Formula & Space group & Method & Refractive index at long wavelengths & Electronic permittivity & Refractive index at 589 nm & Birefringence at long wavelengths & Birefringence at 589 nm & Abbe number \\
\hline
Sr₂Ca(PO₄)₂ & R3̄m, no. 166 & r2SCAN shifted to the HSE06 gap & 1.71 & 2.92 & 1.72 & 0.010 & 0.010 & 72 \\